Calculated properties

the transition state of the gas-phase protolysis TaF5 + HBr → TaBrF4 + HF, singlet path by ωB97X-D3(BJ) -> H-F distance (forming bond) 1.24 Å, H-F Mayer bond order (forming bond) 0.35
the reactant complex of the gas-phase protolysis Rh(OH)2F4 + H2O → Rh(OH)3F3 + HF, quartet by ωB97X-D3(BJ) -> H-F distance (bond that the reaction forms) 1.64 Å, H-F Mayer bond order (bond that the reaction forms) 0.10
pre-reaction complex of the gas-phase protolysis WO(OH)2F2 + H2O → WO(OH)3F + HF, singlet by ωB97X-D3(BJ) -> H-F distance (bond that the reaction forms) 2.64 Å, H-F Mayer bond order (bond that the reaction forms) 0.00
entrance-channel complex of the gas-phase MoF$_5$ + H$_2$O$_2$ → Mo(OOH)F$_4$ + HF protolysis, doublet spin state by ωB97X-D3(BJ) -> H-F distance (bond that the reaction forms) 1.88 Å, H-F Mayer bond order (bond that the reaction forms) 0.05